DFT results

Measurements on HfO2 (P21/c) find a thermal conductivity of 1.14 W/(m K) (monoclinic). When baddeleyite-type HfO₂ (temperature: 300) is calculated with hybrid DFT (HSE06), the lattice thermal conductivity along the c axis at 300 K (BTE, HSE06) is 10.52 W m⁻¹ K⁻¹.